Computed values

Calculations on AgCuZnPbSe4 (I-4) with TASK yield a density of states within about 0.2 eV of the Fermi energy of 0.250 states/eV per atom.
Calculations on Ba2ZnIn (P4/mmm) with PBEsol yield a density of states within about 0.2 eV of the Fermi energy of 0.716 states/eV per atom, an avg. Fermi velocity v_F of 4.193 10⁵ m/s, a Voigt–Reuss–Hill shear modulus of 16.32 GPa, a Young's modulus (Voigt–Reuss–Hill average) of 40.24 GPa, an elastic tensor component C11 of 51.49 GPa and an elastic tensor component C12 of 5.62 GPa.
With r2SCAN+SOC, we obtain for AuCu5 (P-62m) a density of states within about 0.2 eV of the Fermi energy of 0.302 states/eV per atom.
Calculations on TiMoN2 (I41/amd) with PBEsol yield a density of states within about 0.2 eV of the Fermi energy of 0.589 states/eV per atom.
Calculations on Ti2Ru4RhAl3 (P4mm) with HSE06 yield a density of states within about 0.2 eV of the Fermi energy of 0.293 states/eV per atom.
With SCAN, we obtain for Sr2MgZn (P4/mmm) (+2.25% shear strain between [100] and [001]) a density of states within about 0.2 eV of the Fermi energy of 0.749 states/eV per atom, an avg. Fermi velocity v_F of 4.438 10⁵ m/s, a strain energy of 1.487 meV atom⁻¹ and a τ of 0.605 GPa.
With AM05, we obtain for TiAg2 (Cmcm) (on the lattice of TiCu2) a density of states within about 0.2 eV of the Fermi energy of 0.489 states/eV per atom.
With LDA (VWN), we obtain for Hf3ZrIn2C2 (P3m1) a density of states within about 0.2 eV of the Fermi energy of 0.269 states/eV per atom.
Calculations on MoP2 (C2/m) (on the lattice of NbP2) with LDA yield a density of states within about 0.2 eV of the Fermi energy of 0.337 states/eV per atom.
With PBEsol, we obtain for V2SiSb3 (P-4m2) a density of states within about 0.2 eV of the Fermi energy of 0.594 states/eV per atom, a Voigt–Reuss–Hill shear modulus of 68.78 GPa, a Young's modulus (Voigt–Reuss–Hill average) of 172.9 GPa, an elastic tensor component C11 of 180.7 GPa, an elastic tensor component C12 of 106.6 GPa and an elastic tensor component C13 of 62.00 GPa.
Calculations on NbRuRhCu (Pmmm) with HSEsol yield a density of states within about 0.2 eV of the Fermi energy of 0.652 states/eV per atom and an avg. Fermi velocity v_F of 3.823 10⁵ m/s.
With BEEF-vdW, we obtain for MgRhPdGa (F-43m) a density of states within about 0.2 eV of the Fermi energy of 0.447 states/eV per atom, an avg. Fermi velocity v_F of 5.155 10⁵ m/s, a directionally averaged bare plasma frequency of 5.462 eV and a ⟨ρλ⟩ (orientational average) of 11.86 10⁻¹⁶ Ω m².
With HSEsol, we obtain for MnCuGa (P63/mmc) (+0.8% biaxial strain in the (11-20) plane) a density of states within about 0.2 eV of the Fermi energy of 0.318 states/eV per atom, a spin polarization near E_F of -37.76 % and a maximum atom-resolved spin moment of 4.165 Bohr magnetons.
Calculations on TiMoSSe3 (P3m1) with rVV10 yield a density of states within about 0.2 eV of the Fermi energy of 0.382 states/eV per atom, a Voigt–Reuss–Hill shear modulus of 22.55 GPa, a Young's modulus (Voigt–Reuss–Hill average) of 58.22 GPa, an elastic tensor component C11 of 142.7 GPa, an elastic tensor component C12 of 45.82 GPa and an elastic tensor component C13 of 14.30 GPa.
Calculations on Mg2PtZn (P4/mmm) with HSE06 yield a density of states within about 0.2 eV of the Fermi energy of 0.267 states/eV per atom, a Voigt–Reuss–Hill shear modulus of 34.17 GPa, a Young's modulus (Voigt–Reuss–Hill average) of 90.98 GPa, a VRH Poisson's ratio of 0.331, a longitudinal wave velocity of the polycrystalline aggregate of 4.155 km/s and a transverse acoustic velocity v_T in polycrystalline form of 2.087 km/s.
Calculations on HfCrSi2C4 (P3m1) (on the lattice of HfMoSi2C4) with PBEsol yield a density of states within about 0.2 eV of the Fermi energy of 0.232 states/eV per atom, a spin polarization near E_F of 12.22 % and a maximum atom-resolved spin moment of 1.573 Bohr magnetons.
Calculations on WTaGe2Si2 (Cm) with WC yield a density of states within about 0.2 eV of the Fermi energy of 0.247 states/eV per atom.
With WC, we obtain for MoMgZn2 (P4/mmm) a density of states within about 0.2 eV of the Fermi energy of 0.485 states/eV per atom and an avg. Fermi velocity v_F of 5.629 10⁵ m/s.
Calculations on Cu2Si (P4/nmm) (on the lattice of Ni2Si) with HSE06 yield a density of states within about 0.2 eV of the Fermi energy of 0.224 states/eV per atom.
With PBEsol, we obtain for La4Ga4SeS (C2/m) a density of states within about 0.2 eV of the Fermi energy of 0.343 states/eV per atom, a Voigt–Reuss–Hill shear modulus of 51.77 GPa, a Young's modulus (Voigt–Reuss–Hill average) of 126.4 GPa, a VRH Poisson's ratio of 0.221, a longitudinal wave velocity of the polycrystalline aggregate of 4.723 km/s and a transverse acoustic velocity v_T in polycrystalline form of 2.826 km/s.
With r2SCAN+D3(BJ), we obtain for HfTi2Cu3 (P-3m1) a density of states within about 0.2 eV of the Fermi energy of 0.600 states/eV per atom, a spin polarization near E_F of 7.27 % and a maximum atom-resolved spin moment of 0.889 Bohr magnetons.
With PBEsol, we obtain for L10 MnPd (P4/mmm) (remark: not the ground state) a density of states within about 0.2 eV of the Fermi energy of 0.447 states/eV per atom, a spin polarization near E_F of -39.72 % and a maximum atom-resolved spin moment of 3.950 Bohr magnetons. Measurements on MnPd (CuAuI type, P4/mmm) find an ordered moment of 4.4 μB (for Mn, 298 K, neutron diffraction).
Calculations on Pd5Sn (C2/m) (-3% biaxial strain in the (010) plane) with PBEsol yield a density of states within about 0.2 eV of the Fermi energy of 0.599 states/eV per atom, a strain energy of 18.51 meV atom⁻¹ and an average in-plane stress (σ_xx + σ_yy)/2 (tensile > 0) of -7.262 GPa.
Calculations on IrO2 (P42/mnm) (-3% uniaxial strain along [001]) with MS-B86bl yield a density of states within about 0.2 eV of the Fermi energy of 0.492 states/eV per atom, a strain energy of 14.84 meV atom⁻¹ and a stress along the uniaxial loading direction (positive for tension) of -14.06 GPa.